α-cristobalite SiO2(101) with 4.9 single silanols per nm², band of the antisymmetric Si-O stretch of O bonded to two Si (one mode per cell) at the reacting site before the step O-SiMe3* + AlMe3 → O-AlMe2* + SiMe4 (earlier: SiMe3(NMe2) binds at O-H and loses NMe2 as HNMe2), 1.6 nm² cell | rev-vdW-DF2 (remark: such values missed their lab check in r2SCAN+rVV10) | harmonic wavenumber 1042 cm-1
Ga1 P1, H–N defect pair (H(i)–N(P)), charge 0, spin 1/2, about C3v symmetry, nucleus: P with 4 Ga at 2.33 to 2.36 Å, 2.33 Å from the atom with the most spin, mean of 3 alike | hybrid DFT (HSE06) | net spin on the atom (in its Voronoi cell) 0.049 electrons | net s spin on the atom (in its PAW sphere) 0.003 electrons | net p spin on the atom (in its PAW sphere) 0.015 electrons | net d spin on the atom (in its PAW sphere) 0.005 electrons
amorphous In-Ga-Zn oxide (In:Ga:Zn = 2:1:3), O atom (of a hydroxyl; neighbours In at 2.15 Å (which has 6 O), In at 2.17 Å (5 O), In at 2.40 Å (6 O); H at 0.994 Å; 0.99 Å from the defect) at interstitial H (charge +1; as a hydroxyl; nearest metals In at 2.6 Å, Ga at 2.6 Å, In at 2.7 Å, In at 3.1 Å and In at 3.2 Å) | LAK on r2SCAN geometries (remark: such values missed their lab check; a learned potential made the glass; includes a lasting rearrangement of the glass) | quadrupole coupling C_Q of ¹⁷O -4.94 MHz | field-gradient asymmetry η 0.45
N on O's site with added H near the interface of amorphous SiO2 on β-Ga2O3(-201), β-Ga2O3, d = 3.1 Å from interface 1 | HISS (remark: one site in one model; the passivant doesn't stay bonded at the defect; not checked against measurements) | binding energy (positive if bound) relative to a free H atom (charge +1 before and after) 4.27 eV | binding energy (positive if bound) relative to a free H atom (Fermi level at the VBM of β-Ga2O3) 5.95 eV